Calculated properties

1. the reaction CH3OH* → CH3O* + H* on Ir(211) precovered with 9.1 CO per nm², 1.09 nm² cell: RPBE//rev-vdW-DF2 (remark: not checked against measurements) energy of reaction with all species adsorbed separately 0.64 eV
2. *HCHO → *HCO + *H on CO*-precovered Rh(111), 9.9 CO* nm⁻², slab cell with a surface area of 1.01 nm²: r²SCAN+rVV10//rev-vdW-DF2 (remark: not checked against measurements; the slab's lower magnetic state isn't used) energy of reaction with all species adsorbed separately -0.37 eV